{"formula": "Nb4Hf3N7", "sg": "C2/m, No. 12", "xc": "PBEsol", "atomic volume [A^3/atom]": 11.0}